r2SCAN+rVV10 gives a Zr atom (bonded to 4 I, and to O of the surface) of intact adsorbed ZrI4 on OH-terminated α-cristobalite SiO2(101) bearing 4.9 single Si–OH groups per square nanometer (0.61 nm⁻² coverage) a shortest Zr–I bond of 2.71 Å, a Zr-I bond length (max) of 2.77 Å, an adsorbate–surface Zr–O bond length of 2.35 Å and a height h above the top non-H atom of the adsorbate-free slab of 2.3 Å.